We ran DD-PBE0 on HSE06 geometries on substitutional Cd on the Ga site paired with substitutional Cd on the Ga site (Cd_{Ga}–Cd_{Ga}) in GaP (charge -1, spin 1/2, about C2v symmetry, nucleus: P with 4 Ga at 2.35 to 2.36 Å, 6.61 Å from the atom with the most spin, mean of 4 alike) (remark: the isotropic part lacks core polarization) and found that its isotropic ³¹P hyperfine coupling constant is 6.34 MHz and its dipolar ³¹P hyperfine coupling T (A∥ = A_iso + 2T) is 5.89 MHz. We ran DD-PBE0 on HSE06 geometries on substitutional C on the P site paired with substitutional C on the P site (C_{P}–C_{P}) in InP (charge +1, spin 1/2, about Cs symmetry, nucleus: P with 4 In at 2.54 to 2.60 Å, 2.56 Å from the atom with the most spin, mean of 2 alike) (remark: this charge is never the stable one; the isotropic part lacks core polarization) and found that its isotropic ³¹P hyperfine coupling constant is 65.2 MHz and its dipolar ³¹P hyperfine coupling T (A∥ = A_iso + 2T) is 15.1 MHz.